r2SCAN+rVV10 predicts that the reaction H(g) → H(surface) on H-adsorbed β-Ga<sub>2</sub>O<sub>3</sub>(010) (rearranged, initially bare, 20.4 atoms/nm²) (surface unit cell of 1.37 nm²) (remark: not checked against measurements; a rebuilt layer, which a real surface needn't reach) has an average reaction energy from zero to this coverage of -2.58 eV.